{"formula": "zinc blende BeSe", "sg": "No. 216", "case": "Bi dopant on a Se site (Bi_Se), 1 out of 27", "xc": "r2SCAN meta-GGA", "substitution energy [eV]": 4.4}
{"formula": "fergusonite TaLuO₄", "sg": "No. 15", "case": "Li dopant on a Ta site (Li_Ta), 1 out of 4", "xc": "r2SCAN+rVV10", "substitution energy [eV]": 12.5}
{"formula": "Y5Ge3", "sg": "P63/mcm", "case": "Ga substituting for Ge, 1 in 12", "xc": "HSE06 hybrid DFT", "substitution energy [eV]": 0.8}
{"formula": "ScYO₃", "sg": "No. 146", "case": "Pb dopant on a Sc site (Pb_Sc) (site 2 of 2), 1 out of 8", "xc": "WC", "remark": "doubtful: it includes the strain energy of another functional's geometry", "substitution energy [eV]": 7.3}